First-principles data

Within optB88-vdW//r²SCAN+rVV10, the reaction [C6H6N]* + MoCl5 → Cl* + [C6H6N]MoCl4 at a full inhibitor layer of aniline (bound by aniline + OH* → C6H6N* + H2O; 2.7 per nm²) on native oxide of molybdenum, modeled as amorphous MoO3 with 4.1 OH per nm² (surface cell area 1.46 nm²) (remark: not checked against measurements; a structure isn't fully relaxed; one patch of a glass that a learned potential made) is found to have an overall energy change of reaction from isolated reactants to isolated products of 0.39 eV. the ALD surface step N2H4* + Br* → NH2NH* + HBr* on Mo(110) with 3.6 nm⁻² of preadsorbed Br (supercell area of 1.12 nm²) was studied in RPBE//rev-vdW-DF2 (remark: not checked against measurements), where its reaction energy for separately adsorbed reactants and products equals 1.36 eV. the surface reaction CH3C(CH3)CH3_ads → CH3C(CH2)CH3_ads + H_ads on single-crystal Ru(10-15) was studied in optB88-vdW//rev-vdW-DF2 (remark: not checked against measurements), where its reaction energy for separately adsorbed reactants and products equals -0.69 eV. Within optB88-vdW//r²SCAN+rVV10, the reaction O-[C3H9Si]* + Hf(NMe2)4 → O-Hf(NMe2)3* + [C3H9Si]NMe2 (Hf(NMe2)4 = tetrakis(dimethylamido)hafnium) at a full inhibitor layer of (dimethylamino)trimethylsilane (bound by SiMe3(NMe2) + H* → SiC3H9* + C2H7N; 2.0 per nm²) on OH/NH-covered β-Si3N4(0001), with 6.0 OH nm⁻² and 6.0 NH nm⁻² (surface cell area 1.50 nm²) (remark: not checked against measurements; the slab has a lower form) is found to have a ΔE_r for forming the adsorbed products from the non-interacting reactants of 0.89 eV and an overall energy change of reaction from isolated reactants to isolated products of -0.81 eV.